Calculated properties

| Formula | Space group | Method | Result |
|---|---|---|---|
| K5V3F14 | Cccm | r2SCAN+U | me*[010] 33 mₑ; me* along a 33 mₑ |
| CaCu2Si8O20 | P-421c | r2SCAN meta-GGA | electron mass m* in the basal (ab) plane 26 mₑ |
| HgIn2UI6 | P1 | r2SCAN+U | effective electron mass at 8° to the a direction 43 mₑ |
| C9H11Cl2NO2 | C2/m | r2SCAN+rVV10 | effective mass of conduction electrons along a direction inclined 17° to the reciprocal lattice vector a* 4.2 mₑ; me*[010] 7.9 mₑ; electron effective mass in a direction tilted 17 degrees from the c axis 12 mₑ |
| Sr3Sn2As4 | P21/c | r2SCAN+rVV10 | conduction-band effective mass along the bc-plane normal 0.35 mₑ; conduction-band effective mass along c 0.51 mₑ; me*[010] 1.7 mₑ |
| CaPdSeO6 | P312 | r2SCAN meta-GGA | electron mass m* in the basal (ab) plane 2.8 mₑ; conduction-band effective mass along c 8.0 mₑ |
| TlMg2In2Cl7 | C2/m | r2SCAN+rVV10 | effective electron mass at 8° to the a direction 0.36 mₑ; me*[010] 0.53 mₑ; effective electron mass at 8° to the ab-plane normal 1.9 mₑ |
| N2S3O2 | C2/c | r2SCAN+rVV10 | electron effective mass in a direction tilted 4 degrees from the c axis 2.9 mₑ; me*[010] 4.0 mₑ; effective mass of conduction electrons along a direction inclined 4° to the reciprocal lattice vector a* 7.1 mₑ |